Computed values

Crystal & Space group & System & Method & Calculated band gap [eV] & experiment \\
\hline
Zr$_{2}$NiPt & Pmc2$_{1}$, #26 & - & hybrid DFT (HSE06) & 0.0 & - \\
Be$_{2}$STe & Pmc2$_{1}$, #26 & - & hybrid DFT (HSE06) & 3.0 & - \\
CO$_{2}$ & P4$_{2}$/mnm, #136 & - & HSE06+D3 & 8.3 & - \\
In$_{2}$Ga$_{5}$P$_{6}$Sb & R3m, #160 & - & DFT (LDA) & 0.0 & - \\
NbCu$_{2}$CoAl$_{2}$ & Pmma, #51 & - & TM & 0.0 & - \\
Sc$_{4}$S$_{2}$TeSeCl$_{4}$ & Cm, #8 & - & rev-vdW-DF2 & 0.8 & - \\
Sn$_{2}$GeSi & I-42d, #122 & - & hybrid DFT (HSE06) & 0.6 & - \\
BaSrPdAg$_{3}$Ga$_{4}$ & I2$_{1}$2$_{1}$2$_{1}$, #24 & [001] axis strained uniaxially by +3% & DFT (PBEsol) & 0.0 & - \\
Ba$_{4}$AgAu$_{2}$Bi & R3m, #160 & R3m configuration, 75% heteroatomic pairs & GAM & 0.0 & - \\
LaTiAl$_{2}$O$_{6}$ & P4/mmm, #123 & - & DFT (PBEsol) & 0.0 & - \\
Sb$_{2}$Te$_{3}$ & P-3m1, #164 & uniaxial ε_[1-100] = +3%, ε$_{⊥}$ = 0 & M05-2X & 2.5 & unstrained Sb2Te3 (phase not stated): band gap 0.3 eV (thermal gap, slowly crystallized samples; zero gap also reported) \\
Cs$_{3}$Rb$_{2}$CuBiSb & R3m, #160 & - & LC-ωPBE & 5.3 & - \\